Calculated properties

Within binary-encounter-Bethe (BEB) theory on G0W0 levels//ωB97X-D3(BJ), gaseous SiH2(NH2)2 (name: diaminosilane) (remark: not checked against measurements) is found to have an electron energy at the ionization cross section maximum of 72 eV.
Within binary-encounter-Bethe (BEB) theory on G0W0 levels//ωB97X-D3(BJ), gaseous SiH2(OH)2 (name: dihydroxysilane) (remark: not checked against measurements) is found to have an electron energy at the ionization cross section maximum of 84 eV.
gaseous GaMe2(NEt2) (name: (diethylamido)dimethylgallium) was studied in binary-encounter-Bethe (BEB) theory on G0W0 levels//ωB97X-D3(BJ) (remark: not checked against measurements), where its electron energy at the ionization cross section maximum equals 73 eV.
Within binary-encounter-Bethe (BEB) theory on G0W0 levels//ωB97X-D3(BJ), gaseous SnMe3F (name: fluorotrimethyltin) (remark: not checked against measurements) is found to have an electron energy at the ionization cross section maximum of 74 eV.
Within binary-encounter-Bethe (BEB) theory on G0W0 levels//ωB97X-D3(BJ), gaseous SiHCl2Br (name: bromodichlorosilane) (remark: not checked against measurements) is found to have an electron energy at the ionization cross section maximum of 66 eV.
gaseous SeMe(tBu) (name: (tert-butyl)(methyl)selenium) was studied in binary-encounter-Bethe (BEB) theory on G0W0 levels//ωB97X-D3(BJ) (remark: not checked against measurements), where its electron energy at the ionization cross section maximum equals 68 eV.
Within binary-encounter-Bethe (BEB) theory on G0W0 levels//ωB97X-D3(BJ), gaseous BO2 (name: boron dioxide) (remark: not checked against measurements) is found to have an electron energy at the ionization cross section maximum of 96 eV.
gaseous CFBr (name: bromofluoromethylene) was studied in binary-encounter-Bethe (BEB) theory on G0W0 levels//ωB97X-D3(BJ) (remark: not checked against measurements), where its electron energy at the ionization cross section maximum equals 77 eV.